Calculated properties

underdense amorphous InGaZnO4 of density 5.53 g/cm³, O atom (bonded to 2 In, 1 Ga and 1 Zn; 3.53 Å from the defect) at an O vacancy (charge +2; the missing O was bonded to 2 In and 2 Zn; nearest metals In at 2.0 Å, Zn at 2.5 Å, In at 2.6 Å, Zn at 3.1 Å and Zn at 3.3 Å) | HSE06 on r2SCAN geometries (remark: such values missed their lab check; a learned potential made the glass; includes a lasting rearrangement of the glass) | ¹⁷O NMR quadrupolar coupling parameter C_Q: -1.62 MHz
amorphous In-Zn oxide (In:Zn = 1:3), O atom (bonded to 4 Zn; 2.60 Å from the defect) at an O vacancy holding one H (charge -1; as H on metal; the missing O was bonded to 1 In and 3 Zn; nearest metals Zn at 1.9 Å, Zn at 2.0 Å, Zn at 2.1 Å, In at 2.1 Å and Zn at 3.0 Å) | r²SCAN (remark: such values missed their lab check; a learned potential made the glass; it may ionize in a larger cell; metals trap two of the electrons, and in HSE06 such forms are almost never as stable as charge +1; the sign means little, as η is near 1) | ¹⁷O NMR quadrupolar coupling parameter C_Q: 1.85 MHz | EFG tensor asymmetry: 0.98
amorphous In-Ga-Zn oxide (In:Ga:Zn = 1:1:2), O atom (bonded to 4 Zn; 2.91 Å from the defect) at an O vacancy holding two H (charge +2; as one H on metal and a hydroxyl; the missing O was bonded to 2 In and 2 Zn; nearest metals In at 2.0 Å, Zn at 2.5 Å, In at 2.8 Å, Zn at 3.1 Å and Zn at 3.5 Å) | HSE06 on r2SCAN geometries (remark: such values missed their lab check; a learned potential made the glass; the sign means little, as η is near 1) | ¹⁷O NMR quadrupolar coupling parameter C_Q: 2.52 MHz
amorphous mixed oxide of indium, gallium and zinc in the atomic proportions 2:1:1, O atom (bonded to 3 In and 1 Zn; 3.25 Å from the defect) at an O vacancy holding one H (charge -1; as H on metal; the missing O was bonded to 4 In; nearest metals In at 1.9 Å, In at 2.4 Å, In at 2.7 Å, In at 2.9 Å and In at 3.5 Å) | LAK on r2SCAN geometries (remark: such values missed their lab check; a learned potential made the glass; it may ionize in a larger cell; metals trap two of the electrons, and in HSE06 such forms are almost never as stable as charge +1) | ¹⁷O NMR quadrupolar coupling parameter C_Q: 0.93 MHz
amorphous mixed oxide of indium, gallium and zinc in the atomic proportions 2:1:3, O atom (bonded to 1 In and 2 Zn; to 2 In and 2 Zn without the defect; 2.75 Å from the defect) at interstitial H (charge -1; as a hydroxyl; nearest metals Zn at 2.5 Å, Zn at 2.5 Å, Zn at 2.6 Å, In at 2.7 Å and In at 2.7 Å) | HSE06 on r2SCAN geometries (remark: such values missed their lab check; a learned potential made the glass; metals trap two of the electrons, and in HSE06 such forms are almost never as stable as charge +1; includes a lasting rearrangement of the glass) | ¹⁷O NMR quadrupolar coupling parameter C_Q: 4.33 MHz
amorphous mixed oxide of indium, gallium and zinc in the atomic proportions 5:1:3, O atom (bonded to 3 In and 1 Zn; 2.77 Å from the defect) (the 3rd highest in coupling of 3 such) at interstitial H (charge -1; as H on metal; nearest metals In at 2.0 Å, In at 2.0 Å, Zn at 2.4 Å, Zn at 2.8 Å and In at 3.6 Å) | r²SCAN (remark: such values missed their lab check; a learned potential made the glass; usually not the lowest form at this charge) | ¹⁷O NMR quadrupolar coupling parameter C_Q: -2.48 MHz | EFG tensor asymmetry: 0.82
amorphous mixed oxide of indium, gallium and zinc in the atomic proportions 3:2:1, O atom (bonded to 2 In, 1 Ga and 1 Zn at 2.01 to 2.15 Å), defect-free, quenched sample 1 | LAK on r2SCAN geometries (remark: such values missed their lab check; a learned potential made the glass) | ¹⁷O NMR quadrupolar coupling parameter C_Q: 1.75 MHz
amorphous mixed oxide of indium, gallium and zinc in the atomic proportions 1:2:1, O atom (bonded to 1 In, 1 Ga and 1 Zn at 1.92 to 2.16 Å), defect-free, quenched sample 1 | r²SCAN (remark: such values missed their lab check; a learned potential made the glass) | ¹⁷O NMR quadrupolar coupling parameter C_Q: 5.25 MHz | EFG tensor asymmetry: 0.51
amorphous mixed oxide of indium, gallium and zinc in the atomic proportions 4:2:3, O atom (bonded to 3 In; 3.62 Å from the defect) at interstitial H (charge -1; as H on metal; nearest metals In at 1.7 Å, In at 2.4 Å, In at 3.1 Å, Zn at 3.3 Å and Zn at 3.6 Å) | HSE06 on r2SCAN geometries (remark: such values missed their lab check; a learned potential made the glass; usually not the lowest form at this charge) | ¹⁷O NMR quadrupolar coupling parameter C_Q: 6.49 MHz
amorphous indium zinc oxide with an atomic In:Zn ratio of 1:2, O atom (bonded to 1 In and 3 Zn; 3.88 Å from the defect) at an O vacancy (charge +2; the missing O was bonded to 3 In and 2 Zn; nearest metals Zn at 2.2 Å, In at 2.4 Å, In at 2.4 Å, Zn at 2.4 Å and In at 2.6 Å) | LAK on r2SCAN geometries (remark: such values missed their lab check; a learned potential made the glass) | ¹⁷O NMR quadrupolar coupling parameter C_Q: -2.99 MHz
amorphous mixed oxide of indium, gallium and zinc in the atomic proportions 1:1:4, O atom (bonded to 2 Ga and 2 Zn; 2.80 Å from the defect) at an O vacancy (charge 0; the missing O was bonded to 2 Ga and 1 Zn; nearest metals Ga at 1.4 Å, Ga at 1.6 Å, Zn at 1.7 Å, Ga at 3.1 Å and Ga at 3.5 Å) | LAK on r2SCAN geometries (remark: such values missed their lab check; a learned potential made the glass) | ¹⁷O NMR quadrupolar coupling parameter C_Q: 3.87 MHz
amorphous indium gallium oxide with an atomic In:Ga ratio of 1:2, O atom (bonded to 3 Ga; 2.39 Å from the defect) at an O vacancy holding one H (charge -1; as H on metal; the missing O was bonded to 2 In and 2 Ga; nearest metals Ga at 1.9 Å, Ga at 2.4 Å, In at 2.5 Å, In at 2.6 Å and In at 2.7 Å) | HSE06 on r2SCAN geometries (remark: such values missed their lab check; a learned potential made the glass; metals trap two of the electrons, and in HSE06 such forms are almost never as stable as charge +1) | ¹⁷O NMR quadrupolar coupling parameter C_Q: 3.21 MHz
In2O3 in the amorphous state, O atom (bonded to 3 In at 2.09 to 2.24 Å), defect-free, quenched sample 3 | r2SCAN with semicore states (remark: such values missed their lab check; a learned potential made the glass; the sign means little, as η is near 1) | ¹⁷O NMR quadrupolar coupling parameter C_Q: -4.49 MHz
amorphous In-Ga-Zn oxide (In:Ga:Zn = 1:3:6), O atom (bonded to 2 Ga and 1 Zn; 3.09 Å from the defect) at an O vacancy holding two H (charge 0; as two H on metals; the missing O was bonded to 1 Ga and 3 Zn; nearest metals Zn at 2.0 Å, Zn at 2.1 Å, Ga at 2.6 Å, Zn at 2.8 Å and Zn at 3.3 Å) | LAK on r2SCAN geometries (remark: such values missed their lab check; a learned potential made the glass) | ¹⁷O NMR quadrupolar coupling parameter C_Q: 4.49 MHz
amorphous gallium zinc oxide with an atomic Ga:Zn ratio of 1:5, O atom (bonded to 4 Zn; 3.55 Å from the defect) at interstitial H (charge +1; as a hydroxyl; nearest metals Zn at 2.4 Å, Zn at 2.6 Å, Zn at 2.6 Å, Zn at 3.0 Å and Ga at 3.0 Å) | LAK on r2SCAN geometries (remark: such values missed their lab check; a learned potential made the glass) | ¹⁷O NMR quadrupolar coupling parameter C_Q: 3.13 MHz
amorphous In-Ga oxide (In:Ga = 3:1), O atom (bonded to 4 In; 3.21 Å from the defect) at an O vacancy holding one H (charge +1; as H on metal; the missing O was bonded to 4 In; nearest metals In at 2.0 Å, In at 2.4 Å, In at 2.5 Å, In at 2.6 Å and In at 3.2 Å) | r²SCAN (remark: such values missed their lab check; a learned potential made the glass) | ¹⁷O NMR quadrupolar coupling parameter C_Q: 3.63 MHz | EFG tensor asymmetry: 0.39